DFT results

When rhombohedral Mg3CdSe2Te2 (R3m) is calculated with DD-r2SCANH, the computed smallest direct gap is 2.747 eV.